Simulation summary

With RPBE//rev-vdW-DF2, we obtain for SiBr3I* → SiBr3* + I* on the Si-terminated TaSi2(10-12) surface (remark: not checked against measurements; the surface itself rearranges) an energy of reaction with all species adsorbed separately of -0.96 eV.
With RPBE//rev-vdW-DF2, we obtain for the reaction Mo(C6H6)2* + O* → Mo(C6H6)* + cyclo[CH(O)CHCHCHCHCH]* on Mo(110) (remark: this method puts whole depositions too far uphill) an energy of reaction with all species adsorbed separately of -0.52 eV.